Simulation summary

Formula  Space group  System  Functional  Remark  Result
Sc6Zr3SO2  C2/m  -  MACE-MPA-0 (machine-learned potential)  -  shear modulus (Hill average) 35.32 GPa; Young's modulus (Hill average) 94.02 GPa; highest zone-centre vibration of the computed cell 423.1 cm⁻¹; energy of mixing from Sc2ZrO and Sc2ZrS in the Cmmm structure 35.77 meV/atom; Poisson's ratio (Hill average) 0.331; longitudinal speed of sound in a polycrystal 5.589 km/s
LaSi<sub>2</sub>SrZn<sub>2</sub> (11-20)  P-3m1, trigonal  film 8.4 angstroms in thickness  PET-OMat-S (machine-learned potential)  -  surface energy 1.03 J/m2
Ca<sub>2</sub>Pt<sub>2</sub>Sn  C2/m, monoclinic  In<sub>Sn</sub> center, on 1 of 6 sublattice sites  GGA-PBEsol  -  density of states within about 0.4 eV of the Fermi level 0.476 states/eV per atom
Pt2PdSi4  R-3m  (11-20) surface, 9.6 Å film  MACE-MPA-0 (machine-learned potential)  -  surface energy 1.20 J/m2
manganese  P6<sub>3</sub>/mmc, hexagonal  Mn<sub>i</sub><sup>0</sup> center, 36-atom supercell, referenced to the pure elements  r2SCAN+rVV10  doubtful: the cell, or its vacuum, may be too small for this result  formation energy 4.09 eV
CCr<sub>5</sub>Ge<sub>3</sub>  P6<sub>3</sub>/mcm, hexagonal  Mo<sub>Cr</sub> center (8-fold site), on 1 of 20 sublattice sites  r²SCAN  doubtful  density of states within about 0.4 eV of the Fermi level 0.631 states/eV per atom; spin polarisation near the Fermi level 41.71 %; net spin moment of the cell 36.11 μB; largest spin moment on one atom 2.851 μB
Cd<sub>2</sub>Hg<sub>2</sub>STe<sub>3</sub>  P3m1, trigonal  -  r²SCAN  -  lattice constant a 4.534 Å; lattice constant c 14.82 Å
Ti2IrGe2  C2/m  (001) surface, 8.4 Å film  HISS  doubtful: it includes the strain energy of another functional's geometry  surface energy 1.49 J/m2
AgCo<sub>3</sub>Ni<sub>2</sub> (11-20)  P-6m2, hexagonal  film 6.4 angstroms in thickness  GGA-PBEsol  -  surface energy 2.15 J/m2
SSeW  Pnma, orthorhombic  V<sub>S</sub><sup>0</sup> center, 24-atom supercell, referenced to the pure elements  r2SCAN+D3(BJ)  -  formation energy 3.74 eV
PbGe3O8  P2  -  TM  doubtful: the cell isn't fully relaxed  formation energy -1.52 eV/atom
W5Mo3  R32  (10-10) surface, 6.1 Å film  HISS  doubtful: it includes the strain energy of another functional's geometry  surface energy 4.04 J/m2